| Crystal | Case | Theory | Remark | Shift on doping of the lowest level into which the valence band edge splits [eV] | Spectral weight of the lowest level into which the valence band edge splits [%] | Shift on doping of the second-lowest level into which the valence band edge splits [eV] | Spectral weight of the second-lowest level into which the valence band edge splits [%] |
|---|---|---|---|---|---|---|---|
| MgZnO2 (Pmc2₁) with 3.12% Ga on the Mg site, 6.6×10²⁰ Ga atoms/cm³ | non-SOC calculation, ordered alloy host at its undoped r2SCAN lattice constants, periodic neutral impurity array | LAK on r2SCAN geometries | not checked against measurements | -0.048 | 27 | 0.009 | 66 |